Q: What does DFT-r2SCAN give for rhombohedral BaPd2AgIn4 [R-3m, rhombohedral]?
A: The width of the hyperbolic region is 0.00 eV and the average imaginary part of the interband relative permittivity (800–2500 nm) is 27.